{"formula": "YScCu2Ga2", "sg": "P-3m1", "case": "Ti substituting for Sc, 1 in 6", "xc": "optPBE-vdW", "density of states within about 0.4 eV of the Fermi energy [states/eV per atom]": 0.606}
{"formula": "TiMo3Se7Te", "sg": "P1, No. 1", "case": "neutral Mo on the Se site (site 2 of 7), simulation box of 24 atoms", "xc": "r²SCAN+rVV10", "density of states within about 0.4 eV of the Fermi energy [states/eV per atom]": 0.273}
{"formula": "Sc2Pt3CuSi4 (scandium platinum copper silicide)", "sg": "P-4m2, No. 115", "xc": "DFT (LDA)", "density of states within about 0.4 eV of the Fermi energy [states/eV per atom]": 0.458}
{"formula": "Cr23C6 (chromium carbide)", "sg": "Fm-3m, No. 225", "case": "B substituting for C, site fraction 1/6", "xc": "SCAN", "density of states within about 0.4 eV of the Fermi energy [states/eV per atom]": 0.775}
{"formula": "NbMo5", "sg": "C2/m", "case": "W substituting for Nb, 1 in 6", "xc": "r²SCAN+SOC", "density of states within about 0.4 eV of the Fermi energy [states/eV per atom]": 0.527}
{"formula": "Sc-Ir-Au compound ScIrAu2", "sg": "P4/mmm, No. 123", "case": "Ti substituting for Sc, site fraction 1/8", "xc": "DFT-PBEsol", "density of states within about 0.4 eV of the Fermi energy [states/eV per atom]": 0.286}
{"formula": "A15 Mo3Ge", "sg": "Pm-3n", "case": "Pd substituting for Ge, 1 in 8", "xc": "MS-PBEl", "density of states within about 0.4 eV of the Fermi energy [states/eV per atom]": 0.493}
{"formula": "La8SbPTe6", "sg": "C2/m, No. 12", "xc": "DFT-r2SCAN", "density of states within about 0.4 eV of the Fermi energy [states/eV per atom]": 0.565, "excess enthalpy over a mechanical mixture of R-3m La4PTe3 and R-3m La4SbTe3 [meV atom⁻¹]": 4.988}
{"formula": "Fe-Pd compound Fe2Pd", "sg": "Fd-3m, No. 227", "case": "neutral Fe on the Pd site, simulation box of 24 atoms", "xc": "DFT-PBEsol", "density of states within about 0.4 eV of the Fermi energy [states/eV per atom]": 0.905, "spin polarization ratio near the Fermi energy [%]": -10.65, "net spin magnetisation per cell [μB]": 40.66, "max. atomic spin moment ms [μB]": 2.786}
{"formula": "Y-Ru-Al-Sn compound YRu3AlSn", "sg": "P-6m2, No. 187", "case": "Cd substituting for Al, site fraction 1/6", "xc": "DFT-PBEsol", "density of states within about 0.4 eV of the Fermi energy [states/eV per atom]": 1.150}
{"formula": "Ti-Rh compound Ti2Rh", "sg": "I4/mmm, No. 139", "xc": "LAK", "density of states within about 0.4 eV of the Fermi energy [states/eV per atom]": 0.559}
{"formula": "Nb-Au compound Nb3Au2", "sg": "I4/mmm, No. 139", "xc": "vdW-DF", "density of states within about 0.4 eV of the Fermi energy [states/eV per atom]": 0.670}
{"formula": "Ca-Y-Cu compound Ca2YCu2", "sg": "P4/mbm, No. 127", "case": "Mn substituting for Cu, site fraction 1/12", "xc": "HSE12s", "density of states within about 0.4 eV of the Fermi energy [states/eV per atom]": 0.624, "spin polarization ratio near the Fermi energy [%]": -3.03, "max. atomic spin moment ms [μB]": 4.696}
{"formula": "W2Fe3P", "sg": "P63/mmc", "xc": "DFT-r2SCAN", "density of states within about 0.4 eV of the Fermi energy [states/eV per atom]": 0.680, "spin polarization ratio near the Fermi energy [%]": -12.85, "max. atomic spin moment ms [μB]": 2.534}
{"formula": "Mg-Cu-In compound Mg3Cu8In", "sg": "P3m1, No. 156", "case": "Sn substituting for Mg (next to 12 Cu, 1 In and 3 Mg), site fraction 1/9", "xc": "DFT-PBEsol", "density of states within about 0.4 eV of the Fermi energy [states/eV per atom]": 0.347}
{"formula": "MoAs (molybdenum monoarsenide)", "sg": "P3m1, No. 156", "case": "neutral Mo interstitial, simulation box of 36 atoms", "xc": "DFT-PBEsol", "density of states within about 0.4 eV of the Fermi energy [states/eV per atom]": 0.522}
{"formula": "Ru-Rh-Co-Ni compound RuRhCoNi2", "sg": "Cm, No. 8", "xc": "WC", "density of states within about 0.4 eV of the Fermi energy [states/eV per atom]": 1.580, "spin polarization ratio near the Fermi energy [%]": -12.74, "max. atomic spin moment ms [μB]": 1.280}
{"formula": "Sr-Ca-Zn compound Sr2Ca3Zn2", "sg": "P-1, No. 2", "xc": "DFT-HSE06", "density of states within about 0.4 eV of the Fermi energy [states/eV per atom]": 0.894}
{"formula": "Pt-Sn compound Pt2Sn3", "sg": "P63/mmc, No. 194", "case": "Re substituting for Sn (6-fold site), doped with 16.7% rhenium", "xc": "DFT-HSE06", "density of states within about 0.4 eV of the Fermi energy [states/eV per atom]": 0.249, "spin polarization ratio near the Fermi energy [%]": 23.44, "net spin magnetisation per cell [μB]": 1.84, "max. atomic spin moment ms [μB]": 2.003}
{"formula": "Ta2WMn", "sg": "Pmma", "xc": "DFT-PBEsol", "density of states within about 0.4 eV of the Fermi energy [states/eV per atom]": 0.556, "G_VRH [GPa]": 110.6, "Hill-averaged Young's modulus [GPa]": 290.1, "Poisson's ratio (Voigt–Reuss–Hill average)": 0.312, "polycrystalline longitudinal sound velocity [km/s]": 4.979, "S-wave velocity of the polycrystalline material [km/s]": 2.604}
{"formula": "BaTi4S8", "sg": "R-3m", "case": "neutral O interstitial, 26-atom cell", "xc": "DFT-HSE06", "density of states within about 0.4 eV of the Fermi energy [states/eV per atom]": 0.343}
{"formula": "Ca2MgNi4Sb3 (calcium magnesium nickel antimonide)", "sg": "P-4m2, No. 115", "xc": "DFT-r2SCAN", "density of states within about 0.4 eV of the Fermi energy [states/eV per atom]": 0.529}
{"formula": "La3YNi8", "sg": "Cm", "xc": "DFT-HSE06", "density of states within about 0.4 eV of the Fermi energy [states/eV per atom]": 0.396}
{"formula": "V-Pd compound V13Pd3", "sg": "Amm2, No. 38", "xc": "HISS", "density of states within about 0.4 eV of the Fermi energy [states/eV per atom]": 0.689}
{"formula": "Ca2HfTaN4", "sg": "P2/m", "case": "P substituting for N (next to 3 Ca, 2 Hf and 1 Ta), 1 in 16", "xc": "DFT-r2SCAN", "density of states within about 0.4 eV of the Fermi energy [states/eV per atom]": 0.205}
{"formula": "Ca-Cu-Cd compound Ca5Cu2Cd", "sg": "I4/mcm, No. 140", "case": "neutral Cu vacancy defect, simulation box of 32 atoms", "xc": "r²SCAN+D3(BJ)-ATM+SOC", "density of states within about 0.4 eV of the Fermi energy [states/eV per atom]": 0.703}
{"formula": "Fe-Pt-Ni compound FePtNi2", "sg": "I4/mmm, No. 139", "xc": "DFT-PBEsol", "density of states within about 0.4 eV of the Fermi energy [states/eV per atom]": 0.910, "spin polarization ratio near the Fermi energy [%]": -50.80, "max. atomic spin moment ms [μB]": 3.055}
{"formula": "ordered Hf0.5Ti0.5N", "sg": "I41/amd, No. 141", "case": "neutral Ti vacancy defect, simulation box of 32 atoms", "xc": "DFT-PBEsol", "density of states within about 0.4 eV of the Fermi energy [states/eV per atom]": 0.350}
{"formula": "Nb-Ni-Ga compound Nb4NiGa", "sg": "P4/mcc, No. 124", "case": "neutral Nb vacancy defect, simulation box of 24 atoms", "xc": "DFT-HSE06", "density of states within about 0.4 eV of the Fermi energy [states/eV per atom]": 0.658}
{"formula": "Pt-Ni-Cu compound Pt2NiCu4", "sg": "C2/m, No. 12", "xc": "DFT-PBEsol", "density of states within about 0.4 eV of the Fermi energy [states/eV per atom]": 0.643}
{"formula": "Ta2W2S7Te", "sg": "P1, No. 1", "xc": "rVV10", "remark": "doubtful: it relaxed to a cell whose proportions differ from the given one's by over 8%", "density of states within about 0.4 eV of the Fermi energy [states/eV per atom]": 0.483}
{"formula": "Y6As3TeS2", "sg": "C2/m, No. 12", "xc": "DFT-r2SCAN", "density of states within about 0.4 eV of the Fermi energy [states/eV per atom]": 0.325}